Calculated properties

Task: estimate the PBEsol result for the (010) surface of PtNi3Si4 [P21/m] (5.1 Å film).
Answer: N(E) within ~0.2 eV of EF 0.447 states/eV per atom